* NaScMn2O4 [P4/nmm, no. 129]: r2SCAN meta-GGA magnetic moment 0.00 μB/atom